Calculated properties

We ran LDA on In₅Ru₄Fe in P4/mmm (under 10 GPa) and found that its net moment is 0.19 μB per atom.
When PtSc₆S₂ in P6̄2m is calculated with LDA (remark: doubtful: it includes the strain energy of another functional's geometry), the energy of formation is -1.19 eV per atom.
When YBaSe₂H in P4/mmm is calculated with PET-MAD-S 1.6+D3(BJ) (machine-learned potential), the elastic constant C44 is 19.44 GPa, the Poisson's ratio (Hill average) is 0.237, the longitudinal speed of sound in a polycrystal is 4.374 km/s, the transverse speed of sound in a polycrystal is 2.567 km/s and the elastic Debye temperature is 285.6 K.
When NpBr4 in I41/amd (+2.25% biaxial strain in the (100) plane, other dimensions held) is calculated with HSE06, the largest spin moment on one atom is 3.193 μB.
We ran PBEsol on AlAgU in P6₃/mmc and found that its net moment is 0.92 μB per atom.
When Al₂Ga₃As₅ in I4̄m2 (+2% biaxial strain parallel to (001)) is calculated with r2SCAN, the volume is 23.3 Å³ per atom.
We ran MS-PBEl on AlNiMg₂ in P6₃/mmc ([11̄00] axis strained uniaxially by -1.5%) and found that its density of states within about 0.2 eV of the Fermi level is 0.323 states/eV per atom.
We ran PET-OMat-S+D3(BJ) (machine-learned potential) on GaCuMgTe₃ in Cm (fixed MgCuInTe₃ cell) and found that its shear modulus (Hill average) is 17.95 GPa, its Young's modulus (Hill average) is 45.93 GPa, its Poisson's ratio (Hill average) is 0.279, its longitudinal speed of sound in a polycrystal is 3.477 km/s, its transverse speed of sound in a polycrystal is 1.924 km/s and its elastic Debye temperature is 203.5 K.
We ran r2SCAN+D3(BJ) on MoNb₂Te₆ in C2/m (+1% biaxial strain parallel to (100)) and found that its theoretical band gap is 0.00 eV.
When Nb₄CdCaO₁₂ in C2/m ([010] axis strained uniaxially by -1.5%) is calculated with PBEsol, the volume is 12.8 Å³ per atom.
When CoK₅SeO₂ in P4/mmm is calculated with MACE-MPA-0 (machine-learned potential), the shear modulus (Hill average) is 8.56 GPa, the Young's modulus (Hill average) is 22.50 GPa, the elastic constant C11 is 34.73 GPa, the elastic constant C12 is 4.60 GPa, the elastic constant C13 is 13.14 GPa and the elastic constant C33 is 61.36 GPa.
When Mo2WTe6 in C2/m is calculated with LDA (remark: doubtful: it includes the strain energy of another functional's geometry), the energy of formation is -0.06 eV per atom.
When Al₅Co₄Ru in Cmmm (-1.6% biaxial strain parallel to (001)) is calculated with PBEsol, the volume is 11.5 Å³ per atom.
We ran HSE06 on NbTe in P6₃/mmc and found that its density of states within about 0.2 eV of the Fermi level is 0.482 states/eV per atom and its mean Fermi velocity is 6.585 10⁵ m/s.
We ran MS-PBEl on TiTa3Si2C6 in P3m1 and found that its density of states within about 0.4 eV of the Fermi level is 0.248 states/eV per atom.
When Cr₃Nb₂ in I4/mmm is calculated with PBEsol, the energy of formation is 0.07 eV per atom.